Computed values

According to r2SCAN meta-GGA, the (100) CrCuSr₂O₃S surface [P4/nmm] (3.9 Å thin film) has a magnetization M of 0.38 Bohr magnetons per atom.
According to r2SCAN meta-GGA, the (101) surface of ScTi2Ga4 [I4/mmm] (12.5 Å film) has an electron work function of 4.53 eV.
At the HSE06 hybrid DFT level, S substituting for Te in a sheet of WTe₂ (tungsten telluride) (1 out of 24) (remark: doubtful) shows an E_vac − E_CBM of 3.59 eV.
At the GGA-PBEsol level, Cu₅AuPt₆ [Immm] shows an enthalpy of formation of -0.08 eV atom⁻¹.
At the GGA-PBEsol level, MnTiF₆ (manganese(II) hexafluorotitanate) [Fm-3m] shows an enthalpy of formation of -3.02 eV atom⁻¹.
According to HSE06 hybrid DFT, the (010) ZnHg₄CdS₆ surface [Cm] (6.1 Å thin film) has a calculated band gap of 2.11 eV.
According to r2SCAN meta-GGA, Ag substituting for Pt in PtCaP [P-6m2] (12.5% Ag substitution) has an electronic DOS in a window of about ±0.4 eV centered on the Fermi energy of 0.360 states/eV per atom.
According to GGA-PBEsol, vanadium substituting for Mo in NiMoP [Pnma] (1 out of 8) has an electronic DOS in a window of about ±0.4 eV centered on the Fermi energy of 0.761 states/eV per atom, a degree of spin polarisation around EF of 2.10 %, a total spin magnetic moment of the cell of 0.768 μ_B and a largest local magnetic moment (spin contribution) of 0.476 μ_B.
At the HISS level, a neutral interstitial O atom in TaZrHfS₆ [P312] (27-site supercell) shows an electronic DOS in a window of about ±0.4 eV centered on the Fermi energy of 0.252 states/eV per atom.
According to r2SCAN meta-GGA, the (110) surface of Cs3BAs2 [C2/c] (20.2 Å film) has an E_vac − E_CBM of 0.91 eV.
According to HSE06 hybrid DFT, the (100) surface of ScZn2Ga2 [I4/mmm] (5.9 Å film) (remark: doubtful: it includes the strain energy of another functional's geometry) has a surface energy γ of 1.33 J/m^2.
At the GGA-PBEsol level, W3GeSi5 [Fmm2] shows an electronic DOS in a window of about ±0.4 eV centered on the Fermi energy of 0.147 states/eV per atom.
At the HSE06 hybrid DFT level, a neutral O interstitial in Nb4NiP [P4/mcc] (24-atom cell, from the pure elements) (remark: doubtful: it includes the strain energy of another functional's geometry) shows a formation energy E_f of -2.12 eV.
At the GGA-PBEsol level, the (100) PdCs₂H₄ surface [P4₂/mnm] (6.1 Å thin film) shows an E_vac − E_CBM of 1.14 eV.
At the GGA-PBEsol level, a neutral missing Ca atom (12-fold site) in Ca₃Li₄Si₂N₆ [C2/m] (30-site supercell) (remark: doubtful: the moment doesn't fit the electron count, so bands are partly filled on this k-mesh) shows a total spin magnetic moment of the cell of 0.514 μ_B and a largest local magnetic moment (spin contribution) of 0.054 μ_B.
According to HISS, the (11-20) ordered Cd₀.₇₅Zn₀.₂₅S surface [R3m] (10.1 Å thin film) has a calculated lowest direct bandgap of 3.151 eV.